{"formula": "4Hc-Se2Ta", "sg": "P63mc", "xc": "r2SCAN+rVV10", "density of states within about 0.4 eV of the Fermi energy [states/eV per atom]": 0.634}